First-principles data

According to r²SCAN, an O atom (bonded to 2 In and 2 Zn; 3.91 Å from the defect) at interstitial H (charge -1; as H on metal; nearest metals Zn at 1.6 Å, Ga at 1.8 Å, In at 3.0 Å, In at 3.2 Å and Zn at 3.3 Å) in amorphous In-Ga-Zn oxide (In:Ga:Zn = 2:1:1) (remark: not checked against measurements; a learned potential made the glass; usually not the lowest form at this charge; without the cell's charged background, about 0.2 eV higher per unit of positive charge; with the core hole its sign may differ) has an initial-state O 1s binding-energy shift (relative to its element's mean in the defect-free film) of -0.20 eV and an initial-state O 1s binding-energy shift (relative to the same atom without the defect) of -0.03 eV.
According to PBE0-D3(BJ)//ωB97X-D3(BJ), the gas-phase dissociative ionization e⁻ + Sn(OH)(acac) → Sn(OH) + acac⁺ (rearranged) + 2 e⁻ (acac: acetylacetonato) (remark: not checked against measurements) has a thermochemical threshold energy at 0 K of 12.21 eV.
According to r2SCAN+rVV10, the reaction Si-O + NH3 → Si-NH2 + H-O of one molecule with one Si-O bond in OSG (SiCOH) with a Si-CH$_{2}$-Si to Si-O-Si ratio of 1:3 (Si$_{32}$C$_{16}$O$_{48}$H$_{32}$ cell) (after reaction at a typical Si–O bond with length 1.64 Å and Si–O–Si angle 131°, attacked Si initially having 2 O and 2 C neighbors, leaving O having 2 Si) (remark: the glass is a bond-switching model; other bonds change too) has a distance from the attacked Si to the leaving O of 3.14 Å, a distance from the attacked Si to the molecule's N of 1.80 Å, a distance from the molecule's N to the transferred H of 3.30 Å and a distance from the leaving O to the transferred H of 0.96 Å.
According to PBE0-D3(BJ) on r2SCAN+rVV10 geometries, one Ne atom in amorphous SiCN:H dielectric whose H atomic fraction is 21% (represented by Si$_{46}$N$_{32}$C$_{26}$H$_{28}$) (lowest-energy site in one cell, centered 2.21 Å from the nearest atom of the pristine glass, shortest contact Ne–H 2.22 Å) (remark: not checked against measurements; the glass is a bond-switching model) has a solution energy (from the free gas, negative if bound) of -0.02 eV.
According to HSE06 (partly with r2SCAN force constants) + T-matrix and Boltzmann transport, Ca on C's site in C (Fd-3m) (charge -2, no free-carrier scattering, 1e20 defects/cm³) (remark: the same calculation in r2SCAN missed its lab check on dopants that give free carriers; from a small supercell, whose images affect the defect strongly) has a lattice thermal conductivity at 300 K (free paths limited by boundaries to 20 nm) of 61.7 W/(m K), a lattice thermal conductivity at 300 K (free paths limited by boundaries to 100 nm) of 163 W/(m K) and a lattice thermal conductivity at 300 K (free paths limited by boundaries to 1000 nm) of 313 W/(m K).
At the r2SCAN ΔSCF level, the Sb-C pair (Sb$_{\mathrm{Si}}$–C$_{\mathrm{i}}$) in diamond cubic Si (Fd-3m) (charge +1, atom: Si with 1 C at 1.77 Å, 2 Si at 2.31 Å and 1 Sb at 2.69 Å, 1.8 Å from the defect) (remark: such values missed their lab check; one k-point can split like atoms by about 0.3 eV; the frozen core may make Si's shifts 10 to 20% too large) shows a core-level Si 2p binding-energy shift (relative to the perfect crystal) of 0.74 eV, an initial-state part of the Si 2p shift (relative to the perfect crystal) of 0.67 eV and a final-state (screening) part of the Si 2p shift (relative to the perfect crystal) of 0.07 eV.
At the PW6B95-D3(BJ)//ωB97X-D3(BJ) level, a reaction intermediate of In(CH$_{3}$)$_{3}$ + AlH(CH$_{3}$)$_{2}$ → InH(CH$_{3}$)$_{2}$ + Al(CH$_{3}$)$_{3}$ (ligand exchange, gas phase) (singlet state, after bond formation but before bond cleavage) (remark: not checked against measurements) shows an enthalpy at 298 K relative to the separated reactants of -104.3 kJ/mol.
At the RPA+rSE@PBEsol//r2SCAN+rVV10 level, SiCl4 adsorbed on amorphous InGaZnO4 with 6.9 OH per nm² (coverage 0.86 per nm², intact) (remark: not checked against measurements; one small patch, and a learned potential made the glass; the surface is metastable, as it has a lower form; at best metastable, as a reacted form is lower in r2SCAN+rVV10) shows an adsorption energy (negative if bound) of -1.18 eV.
At the HSE06 on r2SCAN geometries level, an O atom (bonded to 2 Ga and 1 Zn; 3.62 Å from the defect) at interstitial H (charge +1; as a hydroxyl; nearest metals Ga at 2.3 Å, Zn at 2.5 Å, Zn at 2.9 Å, In at 3.0 Å and In at 3.1 Å) in amorphous oxide with a metal composition of In:Ga:Zn = 2:2:1 (remark: such values missed their lab check; a learned potential made the glass) shows a quadrupole coupling C_Q of ¹⁷O of 5.68 MHz.
At the RPBE//r2SCAN+rVV10 level, a neutral Sb atom on Si's site in Cl-covered Si(110) (in-plane supercell area 1.25 nm²) (remark: r2SCAN+rVV10 missed its lab check; includes the strain of a crowded layer) shows a segregation energy from the sixth atomic layer to the top atomic layer (negative if favourable) of -0.16 eV, a segregation energy from the sixth atomic layer to the second atomic layer (negative if favourable) of 0.12 eV, a segregation energy from the sixth atomic layer to the third atomic layer (negative if favourable) of 0.04 eV, a segregation energy from the sixth atomic layer to the fourth atomic layer (negative if favourable) of 0.00 eV and a segregation energy from the sixth atomic layer to the top atomic layer, with that site's Cl gone to the gas as ½ Cl2 (negative if favourable) of -0.39 eV.
At the RPBE-D3//r2SCAN+rVV10 level, AlMe2Cl adsorbed on fluorinated monoclinic ZrO2(-111), with 18.0 F per nm² (0.75 intact molecules per nm²) (remark: not checked against measurements; counts from the monomer, though the vapour can be largely dimers; the surface is metastable, as it has a lower form; at best metastable, as a reacted form is lower in r2SCAN+rVV10; a bond of the surface opens) shows an adsorption energy (negative if bound) of -0.98 eV.
At the transition-state theory on rev-vdW-DF2//r2SCAN+rVV10 level, the reaction tBuCOOH → C5H9O2* + H* (by C-H scission; tBuCOOH = pivalic acid) on bare Ru(0001) slab (1.01 nm² periodic slab, gas held at 10 Pa) (remark: this method missed its lab check on sticking probabilities; assumes that the H is carried off; with estimated vibrations) shows a log10 of the net rate per site in s⁻¹, ignoring competing reactions (150 °C) of 2.1, a log10 of the net rate per site in s⁻¹, ignoring competing reactions (250 °C) of 1.7, a log10 of the net rate per site in s⁻¹, ignoring competing reactions (350 °C) of 1.4 and a log10 of the net rate per site in s⁻¹, ignoring competing reactions (450 °C) of 1.2.
At the PBEsol + Landauer transport level, the Σ51 (551)[1-10] symmetric tilt grain boundary in rock-salt ZrN (remark: the same calculation in r2SCAN missed its lab check on pure metals' clean boundaries) shows a specific resistance of 0.634 fΩ m², a mean electron reflection probability of 41.9 % and a Landauer conductance per area of 0.6611 ×10¹⁵ S/m².
According to HSE06-D3(BJ)//r2SCAN+rVV10 with a ωB97M-V cluster correction, the etch step (*N)2(*NH)SiF + HF(g) → (*N)2SiF2···*NH2 (HF adding across the Si-N back bond (to *NH)) on OH/NH-terminated β-Si$_{3}$N$_{4}$(0001) (6.0 OH/nm², 6.0 NH/nm²) (A$_{cell}$ = 1.50 nm²) (remark: not checked against measurements; the surface is metastable, as it has a lower form) has an adsorption energy before reaction (negative if bound) of -0.38 eV and a reaction energy (from the separated reactants to the product) of 0.38 eV.
At the r²SCAN level, wurtzite GaN alloyed with Sc at 33.3% of cation sites, where Sc-containing and Sc-free basal cation planes alternate (unstrained single-domain Ga$_{32}$Sc$_{16}$N$_{48}$ supercell) (remark: the same calculation in r2SCAN+rVV10 missed its lab check) shows a piezoelectric constant d33 of 7.4 pm/V, a piezoelectric constant d31 of -3.1 pm/V, a piezoelectric constant d15 of -4.1 pm/V and a piezoelectric constant d33,f of a clamped film (along c) of 4.68 pm/V.
According to HSE06 on r2SCAN geometries, a Ga atom (neighbours O at 1.81, 1.86, 1.86 and 1.86 Å; nearest metal Ga at 2.78 Å; 4.67 Å from the defect) at an O vacancy (charge +1; the missing O was bonded to 3 Ga; nearest metals Ga at 1.7 Å, Ga at 2.5 Å, Ga at 2.6 Å, Ga at 3.6 Å and Ga at 3.6 Å) in amorphous Ga2O3 (remark: not checked against measurements; a learned potential made the glass; this method's Ga and In couplings were 30 to 70% too small in two measured radicals; the isotropic part lacks core polarization; this form is never the stable one in HSE06) has an isotropic ⁶⁹Ga hyperfine coupling of 42.8 MHz, a principal ⁶⁹Ga hyperfine value (smallest in size) of 40.6 MHz, a principal ⁶⁹Ga hyperfine value (middle in size) of 40.7 MHz and a principal ⁶⁹Ga hyperfine value (largest in size) of 47.0 MHz.
At the PBE0-D3(BJ)/SMD//B3LYP-D4 with no outer waters level, the aqueous conversion of [TaO(OH)4(H2O)]⁻ (distorted octahedral, singlet) to [Ta(OH)6]⁻ (octahedral, singlet) (balanced by liquid water) (remark: not checked against measurements) shows a standard Gibbs energy change at 25 °C of 0.2 kJ/mol.
At the LAK on r2SCAN geometries level, an O atom (neighbours Zn at 1.92 Å (which has 4 O), Zn at 1.94 Å (4 O), In at 2.01 Å (4 O); 3.12 Å from the defect) at an O vacancy (charge +2; the missing O was bonded to 3 In; nearest metals In at 2.5 Å, In at 2.5 Å, In at 2.5 Å, In at 3.3 Å and Zn at 3.4 Å) in amorphous oxide with a metal composition of In:Ga:Zn = 2:1:2 (remark: such values missed their lab check; a learned potential made the glass; includes a lasting rearrangement of the glass) shows a quadrupole coupling C_Q of ¹⁷O of 5.64 MHz and a field-gradient asymmetry η of 0.60.
At the r2SCAN-D4//ωB97X-D3(BJ) level, the gas-phase ligand-exchange reaction MoO$_{2}$I$_{2}$ + Al(CH$_{3}$)$_{3}$ → MoO$_{2}$(CH$_{3}$)I + Al(CH$_{3}$)$_{2}$I (remark: not checked against measurements) shows a reaction enthalpy at 298 K of -30.9 kJ/mol.
At the harmonic transition-state theory on r2SCAN+rVV10//rev-vdW-DF2 level, the reaction Mo((CH3)3CN)2(N(CH3)2)2* → Mo((CH3)3CN)2(N(CH3)2)* + N(CH3)2* on Mo(110) precovered with 1.1 (CH3)3CN per nm² (1.75 nm² cell) (remark: the same calculation in rev-vdW-DF2 missed its lab check on clean surfaces' barriers; the barrier may be far too high, as the top wasn't joined to the reactant; no saddle, as the path falls straight to the products; may be too fast, as any rise to the separated fragments isn't counted) shows a log10 of the reaction probability per collision from the gas (300 °C, if the layer doesn't block it) of 0.0.
At the ωB97M-V/SMD//B3LYP-D4 level, the Si–H bond-breaking reaction of Si(GeH$_{3}$)$_{2}$(SiH$_{3}$)–H, a cluster model for SiGe, with OH⁻(aq) (1 M etchant, 3 more waters treated explicitly, associative channel) (remark: this method missed its lab check; the change with temperature is unreliable) shows a Gibbs energy barrier at 80 °C (largest rise from the reactants or any minimum reached first) of 89.6 kJ/mol and a log10 of the Eyring rate per bond in s⁻¹ (80 °C, 1 mol/L of etchant) of -0.4.
According to ωB97M-V//ωB97X-D3(BJ), the entrance-channel complex of the gas-phase GaF$_{3}$ + Al(CH$_{3}$)$_{2}$Cl → GaClF$_{2}$ + Al(CH$_{3}$)$_{2}$F exchange reaction (2S+1 = 1) (remark: not checked against measurements) has an enthalpy at 298 K relative to the separated reactants of -177.7 kJ/mol.
At the scalar-relativistic r2SCAN level, the Na + Os system (two neutral atoms in free space) (lowest electronic state found, head-on collision, vs. center-of-mass energy) (remark: not checked against measurements) shows a distance of closest approach (at 300 eV) of 0.751 Å, a distance of closest approach (at 1000 eV) of 0.532 Å and a distance of closest approach (at 3000 eV) of 0.3662 Å.
According to RPBE on r2SCAN+rVV10 geometries, one Sn atom on free-standing monolayer 1H-WSe2 with a vacancy of one W and three of its Se neighbours (cut from the upper face) (remark: the same calculation in r2SCAN+rVV10 missed its lab check) has a binding energy (at its deepest site, against the free atom, positive if bound) of 2.20 eV, an energy relative to the free atom (at the transition state for passing through) of -1.63 eV, an energy relative to an adatom on the pristine sheet (at its deepest site) of -1.74 eV and an energy relative to an adatom on the pristine sheet (at the transition state for passing through) of -1.17 eV.
At the rev-vdW-DF2 level, an ordered monolayer of the phosphonic acid C6H7O3P (R-PO(OH)2 → RPO3H* + ½ H2, R = phenyl) on bare TiN(100) surface (3.2 molecules per square nanometre, with 2 in the computational cell) (remark: this kind of calculation missed its lab check; such changes were mostly too negative) shows a change in work function on coating of -0.26 eV.
According to harmonic transition-state theory on RPBE//rev-vdW-DF2, the loss of one Cl atom from adsorbed BH$_{2}$Cl to the Cu(111) surface, leaving BH$_{2}$* and Cl* has a log10 of the forward rate constant in s⁻¹ (200 °C) of 9.1, a log10 of the forward rate constant in s⁻¹ (300 °C) of 9.7, a log10 of the forward rate constant in s⁻¹ (400 °C) of 10.2, a log10 of the backward rate constant in s⁻¹ (300 °C, per site at unit coverages) of 10.5 and a log10 of the reaction probability per collision from the gas (300 °C) of -5.0.
According to PBE0-D3(BJ)//ωB97X-D3(BJ), the gas-phase dissociative ionization e⁻ + SiH2Me → SiH2 + CH3⁺ + 2 e⁻ (remark: not checked against measurements) has a thermochemical threshold energy at 0 K of 12.92 eV.
At the transition-state theory on r2SCAN+rVV10 level, the reaction O-H* + HfCp(NMe2)3 → O-Hf(C5H5)(NMe2)2* + HNMe2 (HfCp(NMe2)3 = (cyclopentadienyl)tris(dimethylamido)hafnium) at a full inhibitor layer of 2,2,6,6-tetramethyl-3,5-heptanedione (enol) (bound by Hthd + OH* → C11H19O2* + H2O; 1.4 per nm²) on amorphous SiO$_{2}$ with 4.1 OH/nm² (1.45 nm² periodic slab, gas held at 10 Pa) (remark: not checked against measurements; one patch of a glass that a learned potential made; the reference layer relaxed to a lower form; the slab has a lower form; with estimated vibrations) shows a log10 of the net rate per site in s⁻¹, ignoring competing reactions (150 °C) of -12.6, a log10 of the net rate per site in s⁻¹, ignoring competing reactions (250 °C) of -11.3 and a log10 of the net rate per site in s⁻¹, ignoring competing reactions (350 °C) of -10.4.
According to PBEsol on rescaled r2SCAN geometries, F diffusing interstitially in NiSi (Pnma) (via a kick-out step in which F replaces a lattice Si atom) (remark: not checked against measurements) has a migration barrier for diffusion in three dimensions (without zero-point energy) of 0.65 eV and a migration barrier for diffusion in three dimensions (with zero-point energy from r2SCAN) of 0.62 eV.
At the ωB97M-V//ωB97X-D3(BJ) level, the gas-phase EI fragmentation InCl$_{2}$(NSi$_{2}$H$_{6}$) + e⁻ → [InCl(NSi$_{2}$H$_{6}$)]⁺ + Cl + 2e⁻ (remark: not checked against measurements) shows a thermochemical threshold energy at 0 K of 11.20 eV.
According to r2SCAN-D4//ωB97X-D3(BJ), the gas-phase ion-pair formation e⁻ + Hf(OMe)3(SMe) → Hf(OMe)3⁺ + SMe⁻ + e⁻ (remark: not checked against measurements) has a thermochemical threshold energy at 0 K of 8.06 eV.
According to HSE06-D3//r2SCAN+rVV10, NH3 adsorbed on bare InP(110) (coverage 0.68 per nm², intact) (remark: the same calculation in r2SCAN+rVV10 missed its lab check) has an adsorption energy (negative if bound) of -1.27 eV.